First-principles data

compound, system, method, remark, Ti 2p3/2 binding energy shift relative to the substrate peak [eV], initial-state component of the Ti 2p3/2 binding energy shift with respect to the substrate line [eV]
hydroxylated (001) face of anatase-phase TiO₂ bearing 4.7 terminal OH groups per square nanometer, "surface Ti atom (bonded to 6 O; 1.5 Å below the adsorbate-free surface's top heavy atom) beside the adsorbed product of the step O-H* + MoO2Cl2 → O-MoO2Cl* + HCl, adsorbed at a surface density of 0.78 × 10¹⁴ per cm²", r2SCAN ΔSCF on r2SCAN+rVV10 geometries, "its lab check passed, but had no case like this; the real surface's full reconstruction is left out; the product may have lower forms; less sure for a transition metal in a compound", -0.01, -0.12